{"compound": "Rb₂InWF₆", "space_group": "#225", "method": "r²SCAN+U shifted to the HSE06 gap", "photon energy at which the direct absorption coefficient reaches 10 μm⁻¹ [eV]": 3.66, "absorption coefficient at 589 nm from direct transitions [per μm]": 0.00, "photovoltaic efficiency limit of a 0.5 μm film from direct optical transitions [%]": 2.4}
{"compound": "Cs₂TlInF₆", "space_group": "#225", "method": "r²SCAN shifted to the HSE06 gap", "photon energy at which the direct absorption coefficient reaches 10 μm⁻¹ [eV]": 5.84, "absorption coefficient at 589 nm from direct transitions [per μm]": 0.00, "photovoltaic efficiency limit of a 0.5 μm film from direct optical transitions [%]": 0.0}
{"compound": "Cs4PbU3O12", "space_group": "Im-3m", "method": "r²SCAN shifted to the HSE06 gap+SOC", "photon energy at which the direct absorption coefficient reaches 10 μm⁻¹ [eV]": 3.94, "absorption coefficient at 589 nm from direct transitions [per μm]": 0.00, "photovoltaic efficiency limit of a 0.5 μm film from direct optical transitions [%]": 1.5}
{"compound": "Ra₂ScNpO₆", "space_group": "#225", "method": "r²SCAN shifted to the HSE06 gap", "photon energy at which the direct absorption coefficient reaches 10 μm⁻¹ [eV]": 3.50, "absorption coefficient at 589 nm from direct transitions [per μm]": 0.00, "photovoltaic efficiency limit of a 0.5 μm film from direct optical transitions [%]": 1.3}
{"compound": "Cs₂KMoCl₆", "space_group": "#225", "method": "r²SCAN+U+rVV10 shifted to the HSE06 gap", "photon energy at which the direct absorption coefficient reaches 10 μm⁻¹ [eV]": 5.29, "absorption coefficient at 589 nm from direct transitions [per μm]": 0.00, "photovoltaic efficiency limit of a 0.5 μm film from direct optical transitions [%]": 0.0}
{"compound": "RbBaCoH₆", "space_group": "#216", "method": "r²SCAN shifted to the HSE06 gap", "photon energy at which the direct absorption coefficient reaches 10 μm⁻¹ [eV]": 5.97, "absorption coefficient at 589 nm from direct transitions [per μm]": 0.00, "photovoltaic efficiency limit of a 0.5 μm film from direct optical transitions [%]": 0.0}
{"compound": "Cs₂CaVCl₆", "space_group": "#225", "method": "r²SCAN+U+rVV10 shifted to the HSE06 gap", "photon energy at which the direct absorption coefficient reaches 10 μm⁻¹ [eV]": 5.87, "absorption coefficient at 589 nm from direct transitions [per μm]": 0.00, "photovoltaic efficiency limit of a 0.5 μm film from direct optical transitions [%]": 0.0}
{"compound": "CsCl-type RbBr", "space_group": "Pm-3m", "method": "r²SCAN+rVV10 shifted to the HSE06 gap", "photon energy at which the direct absorption coefficient reaches 10 μm⁻¹ [eV]": 6.49, "absorption coefficient at 589 nm from direct transitions [per μm]": 0.00, "photovoltaic efficiency limit of a 0.5 μm film from direct optical transitions [%]": 0.0}